Calculated properties

We ran PET-OMat-S (machine-learned potential) on hafnium palladium nitride (Hf₂PdN) [R3̄m, No. 166] and found that its formation energy is -1.16 eV/atom.
We ran MACE-MPA-0 (machine-learned potential) on V₃Si₂Ge₄ [C2, No. 5] and found that its formation energy is -0.25 eV/atom.